Calculations on scheelite-type PbWO4 (I41/a) with r²SCAN yield an electronic permittivity of 4.57, a lowest optical vibration at Γ of 59 cm⁻¹ and a highest vibration at Γ, with the longitudinal shift of 918 cm⁻¹. Experiment gives it an electronic permittivity of 4.3 (single crystal, in the basal plane, 293 K, infrared reflectivity oscillator fit).

With r2SCAN+U+rVV10, we obtain for CsCrWCl₆ (Cm) a formation energy of -1.4 eV per atom.

With r2SCAN+rVV10, we obtain for Li2SrPb (Fm-3m) a net magnetic moment of 0.0 μB per atom.

Calculations on CoMnO(AsO₄) (C2/c) with r2SCAN+U yield a largest atomic moment of 3.41 μB, a magnetisation of 0.00 T and a lead of parallel spins over the best other order of -2 meV per magnetic atom.

Calculations on Li2NiFe3F12 (P2) with HSE06 yield a volume of 11 Å³ per atom.

Calculations on K2P3 (Fmmm) with r2SCAN+rVV10 yield a net magnetic moment of 0.0 μB per atom.

Calculations on Fe₂CrO₆ (C2) with r2SCAN+U yield a formation energy of -1.5 eV per atom.

Calculations on La₂EuO₂F₄ (P3̄m1) with r²SCAN yield a density of 6.17 g/cm³, an energy above competing phases of 2 meV/atom and a cohesive energy of 6.27 eV/atom.

Calculations on K2MgCrF6 (P4/mmm) with r2SCAN+U yield a density of 3.28 g/cm³ and an energy above competing phases of 38 meV/atom.

With r²SCAN, we obtain for Lu₂TeO₆ (P321) a computed least direct gap of 3.96 eV.

With r2SCAN+D4, we obtain for BHF₂ (P4₁2₁2) a density of 1.65 g/cm³ and an energy above competing phases of 51 meV/atom.

With QSGW with the vertex, we obtain for KLi₂Bi (Fm3̄m) a band gap by QSGW with the vertex of 1.65 eV and a least direct gap by QSGW with the vertex of 1.65 eV.